DFT results

## clean germanium (001) 2×1 surface under an equibiaxial in-plane strain of −3.0%, neutral Sb atom on Ge's site, 1.20 nm² surface cell
r²SCAN+rVV10 results
remark: the reference has a trapped carrier, so it depends on that one's depth
average Sb–host bond length for Sb in the second atomic layer: 2.65 angstrom
mean Sb–host bond distance at a third-layer site between the dimer rows: 2.62 angstrom
mean Sb–host bond length at a layer-3 site under a dimer row: 2.75 angstrom
mean Sb–host bond length in the fourth atomic layer (between the dimer rows): 2.62 angstrom
average Sb–host bond length, fourth atomic layer, beneath a dimer row: 2.59 angstrom
mean distance from antimony in the sixth atomic layer to its bonded host neighbours: 2.60 angstrom

## clean arsenic-terminated silicon (001) surface, 2×1, neutral Sb atom on Si's site, 2.36 nm² surface cell
r²SCAN+rVV10 results
average Sb–host bond length for Sb in the second atomic layer: 2.69 angstrom
mean Sb–host bond distance at a third-layer site between the dimer rows: 2.61 angstrom
mean Sb–host bond length in the fourth atomic layer (between the dimer rows): 2.59 angstrom
average Sb–host bond length, fourth atomic layer, beneath a dimer row: 2.54 angstrom
mean distance from antimony in the sixth atomic layer to its bonded host neighbours: 2.56 angstrom
mean antimony–host bond length in the ninth atomic layer: 2.56 angstrom